Simulation summary

Task: estimate the SevenNet-0 (machine-learned potential) result for BaTiRuAs2 (I-4m2).
Answer: volume 22.4 Å³ per atom

Task: estimate the r2SCAN result for Pt$_{5}$Pd (Cmmm) (shear strain of +1.5% between the [001] and [100] directions).
Answer: lowest optical phonon at the zone centre (negative if imaginary) 100.3 cm⁻¹

Q: What does r2SCAN give for CuHgAs (P63mc)?
A: The density is 8.691 g/cm³, the mean distance to the nearest neighbour is 2.484 Å, the lattice constant a is 4.176 Å, the lattice constant c is 8.579 Å and the mean distance from the Hg site to its 7 nearest neighbours is 2.830 Å.

Q: What does vdW-DF give for Mg$_{2}$ScZn$_{6}$ (P6/mmm)?
A: The density of states within about 0.2 eV of the Fermi level is 0.498 states/eV per atom.

Q: What does PBEsol give for Pt2CuGa (P4/mmm)?
A: The density of states within about 0.2 eV of the Fermi level is 0.196 states/eV per atom, the mean Fermi velocity is 5.636 10⁵ m/s, the Drude plasma energy (mean over directions) is 3.941 eV, the Drude plasma energy (in the basal plane) is 3.563 eV, the Drude plasma energy (along c) is 4.604 eV and the resistivity times mean free path, ρλ (mean over directions) is 21.51 10⁻¹⁶ Ω m².

Task: estimate the WC result for CrZnAl$_{2}$ (I$\bar{4}$m2).
Answer: volume 13.4 Å³ per atom

Task: estimate the AM05 result for Ca$_{2}$LuWO$_{6}$ (C2/m).
Answer: density of states within about 0.2 eV of the Fermi level 0.428 states/eV per atom

Q: What does PBEsol give for Sc$_{2}$PSe (P4/mmm)?
A: The bulk modulus is 100 GPa.

Task: estimate the HSE06 result for D022 VPt$_{3}$ ([110] axis strained uniaxially by +0.75%) (remark: without LO-TO splitting).
Answer: highest zone-center phonon frequency 213 cm⁻¹

Task: estimate the HSE06+D3 result for N (P42/mnm) (remark: doubtful: two programs disagree under rVV10).
Answer: lattice constant a 3.981 Å, shortest distance from N to its first shell of neighbours 1.102 Å and longest distance from N to its first shell of neighbours 1.102 Å

Task: estimate the LDA result for GaAlTe$_{3}$ (Cmc2$_{1}$).
Answer: volume 27.7 Å³ per atom

Task: estimate the PET-MAD-S 1.6 (machine-learned potential) result for Mo$_{2}$PtRh (P4/mmm) (remark: without LO-TO splitting).
Answer: highest zone-center phonon frequency 211 cm⁻¹

Task: estimate the r2SCAN result for Ag5BrI4 (I4/mmm).
Answer: volume 27.9 Å³ per atom

Task: estimate the r2SCAN result for MgCN$_{2}$ (I$\bar{4}$2d) (remark: without LO-TO splitting).
Answer: highest zone-center phonon frequency 2123 cm⁻¹

Task: estimate the HSE06+D3(BJ) result for C$_{4}$N$_{6}$ (Cmce) (under an applied pressure of 6 GPa).
Answer: lowest optical phonon at the zone centre (negative if imaginary) 97.07 cm⁻¹

Task: estimate the r2SCAN result for Ba$_{3}$In$_{4}$O$_{9}$ (R32).
Answer: mean electron effective mass 0.27 electron masses

Task: estimate the r2SCAN result for Sc$_{6}$Al$_{2}$CN (Fm$\bar{3}$m) ([111] axis strained uniaxially by +1.2%).
Answer: volume 17.8 Å³ per atom

Q: What does vdW-DF-cx give for Ba$_{2}$CoSn (R3m) (remark: doubtful)?
A: The volume is 35.6 Å³ per atom.

Q: What does HSE06 give for VCrPt$_{4}$ (Pmmm) (+3% [010] uniaxial strain, lateral dimensions fixed) (remark: doubtful: the cells may be in different spin or electronic states, so their differences needn't come from the stated change)?
A: The net magnetic moment is 0.86 μB per atom.

Q: What does LAK give for NaLi3TiS4 (P-43m)?
A: The computed smallest direct gap is 3.281 eV.

Q: What does PET-OMAD-S (machine-learned potential) give for Sr$_{2}$WO$_{5}$ (C2/c) ((001) in-plane biaxial strain of +2.4%)?
A: The highest zone-centre vibration of the computed cell is 918.3 cm⁻¹, the energy relative to the unstrained cell is 7.476 meV/atom and the mean in-plane stress, positive in tension is 2.791 GPa.

Q: What does PBEsol give for LaIrH6 (R-3m) (-2.4% biaxial strain in the (11-20) plane)?
A: The static dielectric constant is 25.2.

Q: What does MACE-MPA-0 (machine-learned potential) give for Ba2PtCuN (P4/mmm)?
A: The elastic constant C44 is 12.14 GPa, the Poisson's ratio (Hill average) is 0.301, the longitudinal speed of sound in a polycrystal is 3.225 km/s, the transverse speed of sound in a polycrystal is 1.722 km/s and the elastic Debye temperature is 193.2 K.

Q: What does PET-OMAD-S+D3(BJ) (machine-learned potential) give for Ga6Se5S (P3m1)?
A: The volume is 22.4 Å³ per atom.